When a metal with a share of the trapped electrons at interstitial H (charge -1; with two electrons trapped on metals) in amorphous InGaZnO4 generated with a cooling rate of 270 K/ps is calculated with HSE06 ΔSCF on r2SCAN geometries (remark: not checked against measurements; a learned potential made the glass; some sites may ionize in a larger cell; some sites aren't minima in HSE06; some sites include a lasting rearrangement of the glass; most sites are probably less stable than at charge +1), the 1σ width of the In 3d core-level shift (CLS) distribution for the 38 sites where that species is In is 0.30 eV.
When a metal with a share of the trapped electrons at interstitial H (charge -1; with two electrons trapped on metals) in amorphous oxide with a metal composition of In:Ga:Zn = 2:3:1 is calculated with r2SCAN ΔSCF (remark: not checked against measurements; a learned potential made the glass; some sites may ionize in a larger cell; some sites aren't minima in HSE06; some sites include a lasting rearrangement of the glass; most sites are probably less stable than at charge +1), the 1σ width of the In 3d core-level shift (CLS) distribution for the 33 sites where that species is In is 0.32 eV.